{"formula": "non-crystalline Si3N4 with 4.3 surface NH2 and 4.3 surface NH per square nanometer", "case": "RuO4 adsorbed on a full inhibitor layer of methanesulfonic acid (bound by MeSO3H + NH2* → CH3SO3* + NH3; 3.4 per nm²), less one molecule per cell,, 1.16 nm² cell", "xc": "r2SCAN+rVV10", "remark": "one patch of a glass that a learned potential made; the slab has a lower form", "shortest distance from the molecule's O to the surface's H [Å]": 2.24, "height of the precursor's Ru above the undisturbed layer's top heavy atom [Å]": -0.7, "net Bader charge of the adsorbed molecule [e]": -0.18}
{"formula": "OH-terminated amorphous SiO2 (4.1 OH nm⁻²)", "case": "Hf(NO3)4 adsorbed on a full inhibitor layer of (dimethylamino)trimethylsilane (bound by SiMe3(NMe2) + H* → SiC3H9* + C2H7N; 2.8 per nm²), less one molecule per cell,, 1.45 nm² cell", "xc": "r2SCAN+rVV10", "remark": "one patch of a glass that a learned potential made; the slab has a lower form", "shortest distance from the molecule's O to the surface's H [Å]": 2.12, "shortest distance from the molecule's Hf to the surface's O [Å]": 2.32, "height of the precursor's Hf above the undisturbed layer's top heavy atom [Å]": 0.3, "net Bader charge of the adsorbed molecule [e]": -0.12}
{"formula": "OH-terminated amorphous Al2O3 (7.2 OH nm⁻²)", "case": "MoO2Cl2 adsorbed on a full inhibitor layer of bis(dimethylamino)dimethylsilane (bound by SiMe2(NMe2)2 + H* → SiC4H12N* + C2H7N; 1.8 per nm²), 1.11 nm² cell", "xc": "r2SCAN+rVV10", "remark": "one patch of a glass that a learned potential made; the slab has a lower form", "shortest distance from the molecule's O to the surface's H [Å]": 1.90, "shortest distance from the molecule's Mo to the surface's O [Å]": 2.03, "height of the precursor's Mo above the undisturbed layer's top heavy atom [Å]": -1.8, "net Bader charge of the adsorbed molecule [e]": -0.27}